{"formula": "MgMnO₃", "sg": "Cmcm", "case": "in the unit cell of MgVO₃", "xc": "DFT (PBEsol)", "computed band gap [eV]": 0.19}
{"formula": "UMn₂Ge₂", "sg": "I4/mmm", "case": "biaxially strained by +3.6% in the (001) plane", "experiment": "unstrained UMn2Ge2 (ThCr2Si2 type, I4/mmm): band gap = 0 eV (a metal, no gap)", "xc": "HISS", "computed band gap [eV]": 0.00}
{"formula": "C₆H₅N₃OS", "sg": "P2₁", "xc": "ωB97X", "computed lowest direct bandgap [eV]": 8.346}
{"formula": "ordered Hf₂Mo₀.₅W₀.₅Pb", "sg": "P4/mmm", "case": "+3% equibiaxial strain in (100), other strain components zero", "xc": "WC", "density of states N(E) averaged over approximately EF ± 0.2 eV [states/eV per atom]": 0.559}
{"formula": "ordered K₂LiAl₀.₅Ga₀.₅P₂", "sg": "I222", "case": "biaxially strained by +1.5% in the (001) plane", "xc": "HSE06 hybrid DFT", "unit-cell parameter a [Å]": 6.219, "lattice parameter b [Å]": 6.221, "c lattice constant [Å]": 14.60, "theoretical density [g/cc]": 2.299, "avg. NN distance rNN [Å]": 2.751, "shortest Ga–neighbor distance in the first coordination shell [Å]": 2.446}
{"formula": "Ti5Pd", "sg": "P4/mmm", "case": "-0.8% uniaxial strain along [001]", "xc": "r2SCAN meta-GGA", "unit-cell parameter a [Å]": 2.928, "c lattice constant [Å]": 11.68, "theoretical density [g/cc]": 5.731, "avg. NN distance rNN [Å]": 2.817, "shortest Pd–neighbor distance in the first coordination shell [Å]": 2.768, "maximum distance from Pd to its first-shell neighbors [Å]": 2.928}
{"formula": "Pb3Ti2SnO9", "sg": "Cm", "xc": "HSEsol", "computed band gap [eV]": 3.55}
{"formula": "Cs₂LiMnCl₆", "sg": "Fm-3m", "xc": "PBEsol+DMFT", "largest persistent d-electron local moment in the paramagnet [Bohr magnetons]": 4.103, "largest equal-time local magnetic moment of any d shell [Bohr magnetons]": 4.197}
{"formula": "C₁₀HgMn₂O₁₀", "sg": "P-1", "case": "at 1.5 gigapascals", "xc": "HSE06 hybrid DFT", "computed lowest direct bandgap [eV]": 3.841}
{"formula": "BaYLiTe₃", "sg": "Cmcm", "xc": "DFT (PBEsol)", "theoretical density [g/cc]": 5.501, "avg. NN distance rNN [Å]": 2.888, "unit-cell parameter a [Å]": 4.485, "lattice parameter b [Å]": 14.69, "c lattice constant [Å]": 11.29, "mean distance between the lithium site and the 4 closest atoms [Å]": 2.718}
{"formula": "TaNi₆Cd", "sg": "P4/mmm", "case": "-3% equibiaxial strain in (001), other strain components zero", "xc": "HSE06 hybrid DFT", "computed band gap [eV]": 0.00}
{"formula": "VSiC₂", "sg": "P3m1", "case": "[11-20] axis strained by +1%, remaining dimensions unchanged", "xc": "OFR2", "computed band gap [eV]": 0.00}